DFT results

crystal & symmetry & case & theory & result \\
\hline
ordered NaGaSe$_{0.5}$Te$_{1.5}$ & Fmm2 & -1.2% biaxial strain in the (010) plane & PBEsol & cell volume per atom 26.0 Å^3/atom \\
WCo$_{5}$ & Cmmm & -1.2% biaxial strain in the (001) plane & MACE-MPA-0 (machine-learned potential) & strain energy per atom 3.869 meV per atom; mean in-plane normal stress in the tension-positive convention -4.709 GPa \\
SbGaO$_{3}$ & Pnma & on the lattice of SbInO3 & HSE06 & theoretical minimum direct energy gap 3.380 eV; median optical transition energy E$_{med}$ 7.300 eV \\
SnCd3STe3 & P3m1 & - & PET-OMat-S (machine-learned potential) & elastic stiffness constant C$_{44}$ 10.04 GPa; Poisson's ratio ν$_{H}$ in the Hill approximation 0.346; longitudinal sound velocity v$_{l}$ (polycrystalline) 2.916 km s⁻¹; polycrystalline shear wave velocity 1.414 km s⁻¹; Debye temperature from elastic wave velocities 144.3 K \\
Ti$_{3}$Ni$_{2}$In$_{3}$ & P-62m & - & r²SCAN & net magnetization 0.22 μB per atom \\
Ga3Al5P7As & R3m & +1.5% biaxial strain in the (0001) plane & PBEsol & orientationally averaged effective hole mass (harmonic average) 0.293 mₑ; strain energy per atom 5.119 meV per atom; mean in-plane normal stress in the tension-positive convention 2.666 GPa \\
MoCu$_{2}$B$_{4}$ & Immm & - & PET-OMat-S (machine-learned potential) & min. optical phonon freq. at Γ (imag. as negative) 71.99 cm⁻¹ \\
Hf$_{3}$Ta$_{2}$Co$_{2}$ & C2/m & - & BEEF-vdW & D(E) averaged from about 0.2 eV below to about 0.2 eV above E$_{F}$ 0.809 states/eV per atom \\
La$_{3}$InTe$_{6}$ & R3m & - & HSE06+D3(BJ) & theoretical bandgap energy 0.97 eV \\
C2CuN2Se2 & C2/m & - & rVV10 & formation energy from the elements 0.39 eV atom⁻¹ \\
Fe$_{4}$Ga$_{3}$Si & Im-3m & - & r²SCAN & D(E) averaged from about 0.2 eV below to about 0.2 eV above E$_{F}$ 0.830 states/eV per atom; spin polarisation near the Fermi level -60.20 %; largest local spin magnetic moment μ$_{spin}$ 2.116 Bohr magnetons \\
BiIn$_{5}$S$_{2}$Te$_{7}$ & Cm & on the lattice of BiSb5S2Te7 & HSE06+D3(BJ) & theoretical minimum direct energy gap 0.842 eV \\